First-principles data

r2SCAN meta-GGA gives fcc Hg (nonmagnetic calculation) a ρ of 12.07 g cm⁻³, an E_coh of 0.44 eV per atom and a DOS at the Fermi level of 0.308 per eV per atom. Experiment gives Hg (solid, R-3m) a density of 14.193 g/cm³ (234.35 K) and a cohesive energy of 68 kJ/mol, or 0.705 eV per atom.